Calculated properties

Formula & Space group & Case & Method & Remark & Surface formation energy [J/m^2] \\
\hline
(24-1)-oriented In7Cu8BaO15F surface & Cm, #8 & - & r²SCAN & - & 0.7 \\
Hf3Ti2C & P63/mmc & (0001) surface & PBEsol & - & 1.8 \\
(001)-oriented Al11Ti5 surface & C2/m, #12 & - & r²SCAN & - & 1.3 \\
(100)-oriented monoclinic CoGe surface & - & nonmagnetic calculation & RPBE & - & 1.3 \\
SrRh2O4 & Pnma & (001) surface & r²SCAN & - & 1.6 \\
(112)-oriented Cs8S4H7Se3F surface & Pm, #6 & - & r2SCAN+rVV10 & - & 0.2 \\
(331)-oriented pyrochlore Ce2La2O7 surface & - & - & r²SCAN & - & 0.9 \\
(012)-oriented CuTbBaTeS2 surface & Pnma, #62 & - & r²SCAN & - & 0.5 \\
(13-3)-oriented Ti3Sc3N5 surface & C2/m, #12 & - & r²SCAN & - & 1.5 \\
(001)-oriented Ti2LaRb2O6F surface & I4/mmm, #139 & - & r²SCAN & - & 0.1 \\
(10-10)-oriented PtNi3Mg2 surface & P6_3/mmc, #194 & - & r²SCAN & - & 1.6 \\
(01-12)-oriented OsRe3V3Ge surface & R-3m, #166 & - & r²SCAN & - & 3.0 \\
SrCa4O4(O2) & I4/mmm & (110) surface & r²SCAN & - & 0.7 \\
(-111)-oriented Ag2Rb4H3I4F5 surface & P1, #1 & - & r2SCAN+rVV10 & perhaps lowered by a distortion & 0.3 \\
(11-23)-oriented ordered In0.5Ga0.5Te surface & R3m, #160 & - & r2SCAN+rVV10 & perhaps lowered by a distortion & 0.3 \\
(10-13)-oriented WMgN2 surface & P6_3/mmc, #194 & - & r2SCAN+rVV10 & - & 3.2 \\
(111)-oriented Hg2Zr surface & P4/mmm, #123 & - & r²SCAN & - & 0.8 \\
(-111)-oriented H2BPO5 surface & P1, #1 & - & r2SCAN+rVV10 & - & 0.7 \\
(10-10)-oriented CuY3SiS7 surface & P6_3, #173 & - & r²SCAN & - & 0.7 \\
spinel CdAl2S4 & Fd-3m & (110) surface & r²SCAN & may be polar & 0.7 \\
(01-12)-oriented UNF3 surface & R-3c, #167 & - & r2SCAN+rVV10 & perhaps lowered by a distortion & 0.6 \\
Zn2SiS4 & Pnma & (111) surface & r2SCAN+rVV10 & perhaps lowered by a distortion & 0.5 \\
CaSmAlSiO6 & R3 & (01-15) surface, another cut & r²SCAN & - & 1.4 \\
(211)-oriented TiSr2GeO6 surface & Fm-3m, #225 & - & r²SCAN & - & 1.2 \\
(11-1)-oriented Nb2AlLi7O10 surface & P2/c, #13 & - & r²SCAN & - & 1.0 \\
As2TeSe2 & C2/m & (40-1) surface & r2SCAN+rVV10 & - & 0.3 \\
MoN2 & P63/mmc & (10-14) surface & r2SCAN+rVV10 & - & 2.8 \\
(10-10)-oriented Pb2Sc surface & P6_222, #180 & - & r²SCAN & - & 0.6 \\
La2HfRuO6 & P21/c & (010) surface & r²SCAN & - & 1.4 \\
(102)-oriented NdKCl4 surface & P4/mmm, #123 & - & r2SCAN+rVV10 & - & 0.3 \\
(231)-oriented ordered Sn0.1Ge0.4Si0.5 surface & I-4, #82 & - & r²SCAN & may be polar & 1.3 \\
CsHf2PTe2 & P-3m1 & (0001) surface & r2SCAN+rVV10 & - & 0.4 \\